Calculated properties

1. 2H-tungsten(IV) selenide (#194), O-vacancy pair (O_Se–V_W), 2H polytype, at the measured lattice, charge 0, Cs symmetry: RPBE (remark: the ground state's spin is unsure) average distance between the defect O atom and 2 neighboring W atoms 1.972 Å